DFT results

crystal, symmetry, case, theory, remark, result
Fe₃Ni₂, R3̄m, -, EAM (force field), -, elastic stiffness c44 45.98 GPa
Ga2AlAsSb2, Cm, "neutral Ga vacancy (site 3 of 4), 36-atom cell", PBE0, -, total spin moment ms of the cell 1 Bohr magnetons; maximum atom-resolved spin moment 0.132 Bohr magnetons
In₃Al₂GaN₆, C2/m, -, DFT-r2SCAN, -, hole effective mass (harmonic mean over directions) 0.584 mₑ; G_Hill 129.5 GPa; Young's modulus (Voigt–Reuss–Hill average) 324.4 GPa; Γ-point frequency of the computational cell's topmost phonon branch 622.2 cm^-1
Al₄As₃P, P4̄3m, -, DFT-PBE, -, volumetric mass density 3.299 g/cc; average nearest-neighbor distance 2.436 Å; lattice parameter along the a axis 5.678 Å; average distance from P to its 4 nearest neighbors 2.414 Å; average distance from As to its 4 nearest neighbors 2.474 Å
Pt₅AgCu₃Al₃, P2/m, "neutral V_Cu (next to 4 Al and 8 Pt), cell size N_atoms = 24", DFT-PBEsol, -, average outward relaxation of the first-neighbor shell around the defect -0.031 Å; largest host-atom relaxation distance 0.122 Å
In₃B₂AlSb₆, P2, "Si_Sb (next to 1 B), 1/12 substitution", DFT-r2SCAN, -, lattice parameter along the a axis 5.907 Å; cell parameter along the b axis 6.213 Å; lattice parameter c 9.367 Å; mean shortest interatomic distance from the doping site 2.092 Å; volume change per atom -2.538 %
TaSbO5, Pm, "N substituting for O (next to 2 Sb), 1 in 20", DFT-HSE06, -, theoretical max. energy gap near EF 2.953 eV; theoretical ε(lowest unoccupied) − ε(highest occupied) 2.953 eV; total spin moment ms of the cell 1 Bohr magnetons; maximum atom-resolved spin moment 0.731 Bohr magnetons
SnGe₅, P3m1, "neutral V_Sn, Ge-rich environment, 24 atoms per supercell", MACE-MPA-0 (machine-learned potential), -, E_form 1.52 eV
MgZnSe2, R3m, "(11-20) surface, 16.6 Å film", DFT-PBE, -, average nearest-neighbor distance 2.486 Å; separation of the film's two opposite outermost atomic planes 15.04 Å; minimum nearest-neighbour distance 2.404 Å
chalcopyrite-type ZnGeP₂, -, "(110) surface plane, d_slab = 5.8 Å", DFT-PBE, -, ionization potential 5.41 eV
SrCa, Pm3̄m, -, DFT-PBEsol, doubtful, N(E) within ~0.4 eV of EF 1.355 states/eV per atom
WMo₅, P2/m, "(100) surface plane, d_slab = 10.8 Å", DFT-PBEsol, -, average nearest-neighbor distance 2.574 Å; separation of the film's two opposite outermost atomic planes 9.439 Å; minimum nearest-neighbour distance 2.443 Å